Simulation summary

manganese replacing one host atom in the outermost plane of the tantalum (110) surface; r2SCAN+rVV10 on rescaled rev-vdW-DF2 geometries (remark: the same calculation in rev-vdW-DF2 missed its lab check on pure metals; a lower magnetic state may have been missed); substitutional incorporation energy of an isolated Mn atom, with the displaced Ta placed in solid Ta -2.92 eV
pair of neutral Ta and Au atoms in vacuum, zero of energy at infinitely separated atoms, lowest electronic state obtained; scalar-relativistic Hartree-Fock (remark: not checked against measurements; lacks spin-orbit coupling, which matters here); interaction energy at a separation of 1.1 Å 190.6 eV; interaction energy at a separation of 1.2 Å 120.4 eV; interaction energy at a separation of 1.3 Å 76.89 eV; interaction energy at a separation of 1.4 Å 49.52 eV; interaction energy at a separation of 1.5 Å 32.17 eV; interaction energy at a separation of 1.6 Å 21.03 eV